Compound; Space group; Case; Method; Remark; Binding energy to the dislocation (positive = attractive) at a Fermi level 0.16 eV above the VBM [eV]; Binding energy to the dislocation (positive = attractive) at a Fermi level 1.11 eV above the VBM [eV]
cubic Si; Fd-3m; tin replacing silicon at the Shockley partial of 30° character, Burgers vector 1/6⟨112⟩, line along ⟨110⟩, glide plane (111), core structure: glide set, with its core atoms paired along the line, one defect per 15.4 Å of line; HSE06 on r2SCAN geometries; the same calculation in r2SCAN missed its lab check; 0.33; 0.33